First-principles data

When an isolated neutral Kr–Sb atom pair (lowest electronic state found, classical scattering by the repulsive part of the potential, Sb striking Kr at rest, by laboratory energy) is calculated with scalar-relativistic r²SCAN (remark: not checked against measurements), the nuclear stopping cross section at 245 eV is 636 eV Å², the nuclear stopping cross section at 736 eV is 1170 eV Å², the nuclear stopping cross section at 2453 eV is 2140 eV Å² and the nuclear stopping cross section at 7359 eV is 3350 eV Å². When an O atom (bonded to 2 In and 1 Ga; 3.46 Å from the defect) at interstitial H (charge -1; as H on metal; nearest metals Ga at 1.6 Å, In at 1.8 Å, Ga at 3.3 Å, In at 3.3 Å and In at 3.5 Å) in non-crystalline In-Ga oxide of metal composition In:Ga = 1:1 is calculated with LAK on r²SCAN geometries (remark: such values missed their lab check; a learned potential made the glass; usually not the lowest form at this charge; includes a lasting rearrangement of the glass), the ¹⁷O quadrupole coupling C_Q (eQV_zz/h) is 4.77 MHz. We ran HSE06 ΔSCF on a Si atom (bonded to 3 N at 1.75 to 1.77 Å and 1 Si at 2.46 Å; 1.8 Å from the defect's centre; 2.2 Å into the amorphous Si3N4 from the interface at the Ga face (0001) of GaN) at an N vacancy (charge +1; 1.5 Å into the amorphous Si3N4 from the interface at the Ga face (0001) of GaN) in a stack of Si3N4/GaN (polar faces) (remark: atoms' shifts narrowly missed their lab check; one small model of the interface; a bond of the stack has broken; the frozen core made Si's shifts 12% too large in test molecules) and found that its Si 2p binding energy shift relative to the average inside the defect-free amorphous Si3N4 is -0.25 eV. When an O atom (bonded to 2 In and 1 Zn at 1.98 to 2.09 Å) in non-crystalline In-Zn oxide of metal composition In:Zn = 1:1 (defect-free, quenched sample 2) is calculated with r²SCAN with semicore states (remark: such values missed their lab check; a learned potential made the glass), the ¹⁷O quadrupole coupling C_Q (eQV_zz/h) is 5.26 MHz. We ran r²SCAN+rVV10 on an N atom (in C6H18HfN3; bonded to 2 C and Hf; accepting an H bond from O; one of 3 alike) of the adsorbed product of the step O-H* + Hf(NMe2)4 → O-Hf(NMe2)3* + HNMe2 on MgO(111) after surface hydroxylation, with 13.1 OH/nm² in bridging positions (coverage 1.09 per nm²) (remark: the product may have lower forms) and found that its d_min(N–C) is 1.44 angstrom, its longest N–C bond length is 1.45 angstrom, its internuclear distance of the nitrogen-hafnium bond is 2.11 angstrom, its r(H···A) as hydrogen-bond acceptor from O–H is 2.11 angstrom and its height above the topmost non-hydrogen atom of the adsorbate-free surface is 2.7 angstrom. We ran r2SCAN meta-GGA on a F-for-O substitution adjacent to a Si-for-Zr substitution (FO–SiZr) in monoclinic zirconia [P2_1/c, monoclinic] (charge +1, on the O site with 3 Zr at 2.05 to 2.16 Å) and found that its q_Bader(Zr) for one atom 3.1 Å from the defect center is 2.67 e, its q_Bader(Zr) for one atom 3.2 Å from the defect center is 2.68 e, its q_Bader(O) for one atom 3.2 Å from the defect center is -1.36 e, its q_Bader(Zr) for one atom 3.3 Å from the defect center is 2.66 e, its q_Bader(O) for one atom 3.4 Å from the defect center is -1.30 e and its q_Bader(O) for one atom 3.7 Å from the defect center is -1.35 e. We ran DD-r²SCAN on an Al-for-La substitution (AlLa) in hexagonal lanthanum oxide (net spin 0 μB at charge 0 and 1 μB at charge -1) (remark: depends on the cell's size; the host also self-traps holes; such values missed their lab check) and found that its vertical emission energy for radiative hole capture at charge state -1 is 4.23 eV. When an N atom (bonded to 2 C and Zr) of intact adsorbed ZrCp(NMe2)3 on pristine α-Al2O3(0001) (coverage 0.73 per nm²) is calculated with r²SCAN on r²SCAN+rVV10 geometries (remark: partly dissociated, with a bond stretched by over 18%; at best metastable, as a reacted form is lower), the atoms-in-molecules (AIM) charge on N in the ground state is -1.24 e, the N Bader charge (core-hole state, incl. hole charge) is -1.19 e and the core-hole-induced increase in the adsorbate's Bader electron count (overestimates CT) is 0.18. When the initial uptake of bis(cyclopentadienyl)dimethylhafnium after the inhibitor bis(dimethylamino)dimethylsilane (100 Pa; a full layer wherever it stays) on bare W(110) versus amorphous Si3N4 with 4.3 NH2 and 4.3 NH per nm² (precursor at 10 Pa) is calculated with transition-state theory on optB88-vdW//r²SCAN+rVV10 (no better than guessing on published processes) (remark: r2SCAN+rVV10 missed its lab check on sticking probabilities; first steps on ideal surfaces, not a film's selectivity; one patch of a glass that a learned potential made; the limits are for a further step that takes 1 s or no time; the slab has a lower form; this approach missed its lab check on selectivity; uptake on W(110) is rough), the log10 uptake-rate ratio, W(110) over Si3N4, at 150 °C (lower bound) is -21.2, the log10 uptake-rate ratio, W(110) over Si3N4, at 250 °C (lower bound) is -19.7, the log10 uptake-rate ratio, W(110) over Si3N4, at 350 °C (lower bound) is -18.7, the upper bound of log_10(r_W(110)/r_Si3N4), r = uptake rate, at 150 °C is -14.9, the upper bound of log_10(r_W(110)/r_Si3N4), r = uptake rate, at 250 °C is -12.2 and the upper bound of log_10(r_W(110)/r_Si3N4), r = uptake rate, at 350 °C is -10.4. When LiTaO3 (lithium tantalate) [R3c, rhombohedral] (LiNbO3-type structure, in uniaxial strain normal to (11-20), lateral lattice held) is calculated with RPBE (remark: not checked against measurements), the ideal strength under uniaxial strain (first maximum of the true stress) is 7.49 GPa and the engineering tensile strain at peak stress is 10.7 %. When an inhibitor layer of butanoic acid (bound by nPrCOOH + OH* → C4H7O2* + H2O) on SiOCH model surface of methylated a-SiO2 (2.8 Si-CH3/nm², 1.4 OH/nm²) (1.45 nm² cell) is calculated with r²SCAN+rVV10 (remark: this method missed its lab check on layers' densities and losses; another form might fill its gaps; one patch of a glass that a learned potential made; the slab may have a lower form), the stepwise reaction energy per added molecule for a coverage increase from 0 to 0.7 molecules/nm² is -0.14 eV and the stepwise reaction energy per added molecule for a coverage increase from 0.7 to 1.4 molecules/nm² is 0.77 eV. When a full inhibitor layer of butyltrihydroxysilane (bound by Si(nBu)(OH)3 → SiC4H11O3* + ½ H2) on clean (110) facet of Mo (1.54 nm² cell, 5.2 molecules per nm²) is calculated with r²SCAN+rVV10 (remark: its electronic state is in doubt; some protons have moved), the electronic work function (eWF) is 2.52 eV. When an As dangling bond (backed by one As, one Ga and one In) near the interface of Al2O3 on As-terminated In0.5Ga0.5As(001) (1.4 Å into the In0.5Ga0.5As from interface 2, the lower As-terminated (001) face of In0.5Ga0.5As against Al2O3, total charge 0, reaction: among the atoms of As• + HF, a step that breaks As-H and forms As-H) is calculated with r²SCAN+rVV10 (remark: one path at one site in one model; a more direct path may be much lower; more than one step, with one saddle converged; not checked against measurements), the forward reaction barrier is 1.95 eV. When the 24 In atoms in amorphous In-Ga-Zn oxide (In:Ga:Zn = 2:3:1) (defect-free, quenched sample 2) is calculated with r2SCAN meta-GGA (remark: not checked against measurements; a learned potential made the glass), the atom-to-atom spread (1σ) of the initial-state In 1s shift is 0.31 eV, the initial-state min(EB) − ⟨EB⟩ for In 1s is -0.69 eV and the ΔBE_max(In 1s) (initial-state approximation, referenced to the site average) is 0.48 eV. When N migration by the interstitial mechanism in Ru2Al3 [I4/mmm] (at the highest saddle for diffusion in three dimensions, N next to 2 Ru and 2 Al) is calculated with r2SCAN meta-GGA, the closest N-Ru contact is 1.87 angstrom, the closest N-Al contact is 1.90 angstrom, the distance between the N atom and the closest Ru site of the perfect lattice is 1.63 angstrom and the site-to-site distance d for the N jump is 1.46 angstrom. We ran r²SCAN+rVV10 on HfCp2Cl2 adsorbed on TiN(111), with a full layer of O in the places of the next N, and H on one O in three (coverage 1.08 per nm², intact) (remark: an idealized termination) and found that its adsorption-induced deformation energy of the surface is 0.03 eV, its adsorbate deformation energy is 0.03 eV, its interaction energy between the deformed adsorbate and the deformed surface is -1.10 eV and its E_ads,nl (nonlocal dispersion part of the adsorption energy) is -0.60 eV. We ran B3LYP-D4/C-PCM on the first transition state in the aqueous cleavage of the Si-F bond of Si(SiH3)3-F (a cluster model of silicon after a halogen's etch) by HO2⁻ (keeping its O-O bond) (3 further explicit waters, etchant at 1 mol/L, associative path; at this point: Si-O forms) and found that its Si-F bond distance (bond to the leaving group) is 1.671 angstrom, its imaginary frequency (absolute value) is 36 cm⁻¹, its silicon–oxygen separation along the forming bond is 3.161 angstrom and its angle θ between the incipient bond and the bond to the leaving group (LG) is 149 degrees. We ran r2SCAN meta-GGA on Ga on Si's site in β-Si3N4 [P63/m] and found that its minimum Ga–N interatomic distance in charge state 0 is 1.86 angstrom, its displacement of Ga from the lattice site in charge state 0 is 0.06 angstrom, its minimum Ga–N interatomic distance in charge state -1 is 1.87 angstrom and its displacement of Ga from the lattice site in charge state -1 is 0.04 angstrom. We ran ωB97X-D3(BJ) on the transition state of the gas-phase reaction HfCpCl3 + C6H5OH → Hf(OC6H5)Cl3 + CpH (singlet path; second reactant: a molecular model of a phenolic hydroxyl; surface modeled: an oxidised carbon mask, or a resist) and found that its r_Hf–C (breaking bond) is 2.56 angstrom, its MBO(Hf–C) for the breaking bond is 0.78, its r_H–O (breaking bond) is 1.31 angstrom, its MBO(H–O) for the breaking bond is 0.32, its interatomic distance R(Hf-O) of the incipient bond is 2.08 angstrom and its Mayer bond order between the bond-forming Hf and O atoms is 0.62. When interstitial H in amorphous In-Ga oxide (In:Ga = 1:5) (180-atom sample no. 6) is calculated with HSE06 + transition-state theory with r²SCAN prefactors (remark: a learned potential made the glass; the activation energy is too high, to judge by measurements), the log10 of the defect diffusion coefficient in cm²/s for charge state +1 at 100 °C is -22.1, the log10 of the defect diffusion coefficient in cm²/s for charge state +1 at 200 °C is -17.8, the log10 of the defect diffusion coefficient in cm²/s for charge state +1 at 300 °C is -14.9 and the log10 of the defect diffusion coefficient in cm²/s for charge state +1 at 400 °C is -12.9. When V on Si's site in VSi2 [P6222] is calculated with r²SCAN + defect scattering theory (remark: not checked against measurements; only the initial slope, as a whole at.% may add far less), the average residual resistivity per at.% over crystal directions, dilute limit is 58.8 μΩ cm per at.%, the dilute-limit defect resistivity per at.% for current along a is 69.4 μΩ cm per at.% and the c-axis residual resistivity per atomic percent in the dilute limit is 37.6 μΩ cm per at.%. When O vacancy near the amorphous Al2O3/amorphous InGa3Zn2O8 interface (5.2 Å into the amorphous Al2O3 from interface 1, at a site bonded to 4 Al) is calculated with HSE06 hybrid DFT (remark: one site in one model; one charge is only metastable; a lower structure may be missing; this method missed its lab check), the trap energy ET − EV for the +2/+1 transition, with respect to the a-InGa3Zn2O8 valence band is 3.66 eV, the EC − Et (+2/+1, a-InGa3Zn2O8) is -0.80 eV, the trap energy ET − EV for the +2/+1 transition, with respect to the a-Al2O3 valence band is 3.31 eV, the EC − Et (+2/+1, a-Al2O3) is 2.13 eV, the trap energy ET − EV for the +2/0 transition, with respect to the a-InGa3Zn2O8 valence band is 3.64 eV and the EC − Et (+2/0, a-InGa3Zn2O8) is -0.78 eV. When Si in place of Hf at the 180° domain wall on (010) in polar orthorhombic (Pca21) HfO2 (with the tetragonal pattern reversed and the polar layers in register, which is locally Pbca, charge 0, defect at (0, 0, 0) of the non-polar parent's cell, one defect per 53 Å² of wall, wall moving with oxygen crossing the cation plane) is calculated with r²SCAN+rVV10 (remark: not checked against measurements), the Eb (wall step through the defect, easier direction) is 0.434 eV, the migration barrier for the domain-wall step through the defect, harder direction is 0.864 eV, the overall activation energy for the domain wall to cross the defect, easier direction is 1.219 eV, the Ea for domain-wall motion past the defect (overall, hard direction) is 1.229 eV and the Eb of the pristine domain wall (same wall area) is 0.826 eV. When an In atom (bonded to 6 O at 2.04 to 2.61 Å) in underdense amorphous InGaZnO4 of density 5.53 g/cm³ (defect-free, quenched sample 7) is calculated with r²SCAN with semicore states (remark: such values missed their lab check, which had only other elements; a learned potential made the glass), the ¹¹⁵In quadrupolar coupling constant C_Q is 189 MHz.